We ran DD-r²SCAN on a substitutional carbon atom neighboring carbon in an interstitial position in elemental silicon (Si) (energetically preferred configuration in each charge state) (remark: the spin is unsure) and found that its trap level Et − Ev (0/-1) is 1.07 eV, its pressure coefficient of the (0/-1) charge transition level with respect to the valence band edge is -13 meV/GPa and its rate of change with pressure of EC − ET for the (0/-1) level is -4 meV/GPa.

We ran r²SCAN on r²SCAN+rVV10 geometries on an N atom (bonded to 2 C and Si, and to Ti of the surface) of intact adsorbed trimethyl(pyrrolidino)silane on clean (100) surface of TiN (adsorbed at an areal density of 0.86/nm²) (remark: the hole is probably overscreened in this small cell) and found that its Bader atomic charge q(N) in the core-hole final state, hole charge counted is -1.29 e and its Bader electron gain ΔN of the adsorbate in response to core ionization (overestimates the transferred charge) is 0.41.

We ran DFT-r2SCAN on polar orthorhombic (Pca21) ZrO2 with Gd on 3.12% of the cation sites and Ta on 3.12% of the cation sites (cell and ions relaxed to zero stress, single Zr30GdTaO64 SQS cell) (remark: not checked against measurements) and found that its cell parameter a is 5.293 Å, its b-axis lattice constant is 5.079 Å and its c is 5.105 Å.

When the aqueous cleavage of the Ge-N bond of Ge(OH)3-NHGeH3 (a cluster model of germanium oxynitride) by HF (3 further explicit waters, etchant at 1 mol/L, associative path) is calculated with r²SCAN-D4/SMD//B3LYP-D4 (remark: this method missed its lab check; the change with temperature is unreliable), the log10 of the Eyring rate constant per bond (s⁻¹) at 80 °C and 1 M etchant is 6.7.

When 4H-SiC (P63mc) doped with tin to 3.0×10²¹ cm⁻³ (6.25% of the carbon sites) (ordered array of neutral impurities on hexagonal (h) sites, 4 nearest-neighbor Si, pure host's r2SCAN lattice, local symmetry 3m, spin-orbit coupling neglected) is calculated with DFT-r2SCAN (remark: not checked against measurements; another form is close in energy, and other methods may prefer it; the doped cell is a semimetal), the calculated mean energy of the lowest Sn p level in the gap (above the valence band edge) is 1.35 eV, the calculated bottom of the lowest Sn p level in the gap (above the valence band edge) is 0.72 eV, the calculated top of the lowest Sn p level in the gap (above the valence band edge) is 2.01 eV, the filling of the lowest Sn p level in the gap is 100 % and the share on Sn of the lowest Sn p level in the gap is 36 %.

When the Cr(110)/wz-GaN(0001)/Cr(110) heterostructure under short-circuit conditions (8 cation planes thick, bcc Cr strained to fit the film, single domain, planes counted from the interface that the polarization points away from) is calculated with r²SCAN+rVV10 (remark: not checked against measurements; an interface reacted), the mean QTAIM charge of the cations in cation plane 7 is 1.61 e and the mean QTAIM charge of the cations in cation plane 8 is 1.10 e.

We ran ωB97M-V//ωB97X-D3(BJ) on the gas-phase dissociation GeMe3(iPr)⁺ → GeMe2(iPr)⁺ + CH3 (remark: not checked against measurements) and found that its dissociation energy D_0 is 1.40 eV.

When PtLa (space group Cmcm, orthorhombic) (Fuchs–Sondheimer p = 0, no grain-boundary scattering, averaged over orientations) is calculated with r²SCAN + spin-orbit coupling + a Boltzmann size-effect model (remark: not checked against measurements; its bulk resistivity comes from a calculation that missed its lab check), the thin-film resistivity at 295 K and 5 nm thickness is 38.0 μΩ·cm, the thin-film resistivity at 295 K and 10 nm thickness is 30.6 μΩ·cm, the thin-film resistivity at 295 K and 20 nm thickness is 26.9 μΩ·cm and the thin-film resistivity at 295 K and 50 nm thickness is 24.8 μΩ·cm.

When hydrogen in an interstitial position neighboring hydrogen in an interstitial position in monoclinic zirconium(IV) oxide (energetically preferred configuration in each charge state) is calculated with DD-r²SCAN (remark: the pair may not be bound; not checked against measurements), the lowest principal elastic dipole moment at charge +2 and EF = Ev (positive sign: defect expands the lattice) is -5.0 eV, the second-largest principal value of the elastic dipole tensor Pij at q = +2 with the Fermi level at the valence band edge (positive sign for expansion) is 0.7 eV and the largest principal value of the elastic dipole tensor in charge state +2 with the Fermi level at the VBM (positive for lattice expansion) is 11.4 eV.

When a Cl atom (bonded to Si and Co of the surface) of reacted MoCl5 (split into Cl3Mo (on Co and Si), Cl (on Co and Si) and Cl (on Si)) on Si-terminated bare CoSi2(111) surface (outermost trilayer Si-Co-Si) (adsorbed at an areal density of 0.91/nm²) is calculated with RPBE ΔSCF on r²SCAN+rVV10 geometries (remark: its lab check passed, but had no case like this; other products may be lower), the BE(Cl 2p3/2) relative to the Fermi edge with single-line experimental calibration is 198.78 eV.

When a Zn atom (neighbours O at 1.97, 2.00 and 2.07 Å; H at 1.65 Å; nearest metal Zn at 2.67 Å; 1.65 Å from the defect) at interstitial H (charge -1; as H on metal; nearest metals Zn at 1.6 Å, In at 1.9 Å, Zn at 2.4 Å, Zn at 2.7 Å and In at 2.8 Å) in amorphous In-Zn oxide (In:Zn = 1:1) is calculated with LAK on r²SCAN geometries (remark: such values missed their lab check; a learned potential made the glass; usually not the lowest form at this charge), the ⁶⁷Zn quadrupole coupling C_Q (eQV_zz/h) is 35.4 MHz and the electric field gradient asymmetry parameter is 0.38.

We ran DFT (LDA) on cerium-doped Hf0.5Zr0.5O2, antipolar orthorhombic phase (Pbca), dopant concentration 6.25% of cation sites (+1% biaxial strain relative to the polar phase's (111) plane, lowest-energy orientation for this phase, one Hf15Zr15Ce2O64 SQS cell) (remark: not checked against measurements) and found that its calculated electronic band gap (counting any defect levels) is 2.22 eV.

When a Ga atom (bonded to 6 O at 1.94 to 2.18 Å) in InGaZnO4 in the amorphous state (no defects, quench #7) is calculated with r²SCAN with semicore states (remark: such values missed their lab check; a learned potential made the glass), the ⁷¹Ga NMR quadrupolar coupling parameter C_Q is 13.8 MHz.

We ran PBEsol + Boltzmann transport on hcp Ru(0001) with a C coverage of 7.9 atoms/nm², randomly deposited and annealed (2 structures sampled and averaged, surface repeat unit of 101 Å²) (remark: the same calculation in r2SCAN missed its lab check) and found that its diffusivity of surface scattering, 1 - p (0 if perfectly specular) is 0.812 and its excess resistivity × film thickness per surface, thick-film limit is 5.84 μΩ cm nm.

When barium on the silicon site in 4H-carborundum (4H polytype, quasicubic silicon site, -2 charge state, defect density 1 × 10²⁰ cm⁻³, without phonon-electron scattering, orientational average) is calculated with HSE06 (partly with r²SCAN force constants) + T-matrix and Boltzmann transport (remark: the same calculation in r2SCAN missed its lab check on dopants that give free carriers; the defect's scattering is probably a little low; from a small supercell, whose images affect the defect strongly), the lattice contribution to thermal conductivity at room temperature including boundary scattering with Lb = 20 nm is 24.0 W/mK, the lattice contribution to thermal conductivity at room temperature including boundary scattering with Lb = 100 nm is 48.8 W/mK and the lattice contribution to thermal conductivity at room temperature including boundary scattering with Lb = 1000 nm is 74.0 W/mK.

When an O atom (neighbours Zn at 1.88 Å (which has 4 O), Zn at 1.91 Å (4 O), Zn at 1.95 Å (5 O); 2.32 Å from the defect) at an O vacancy (charge 0; the missing O was bonded to 2 Ga and 2 Zn; nearest metals Ga at 1.4 Å, Ga at 1.6 Å, Zn at 2.1 Å, Zn at 2.6 Å and Ga at 3.4 Å) in a-GaZnO (Ga:Zn = 2:1) is calculated with LAK ΔSCF on r²SCAN geometries (remark: not checked against measurements; a learned potential made the glass), the EB(O 1s) − ⟨EB(O 1s, defect-free film)⟩ is -1.37 eV.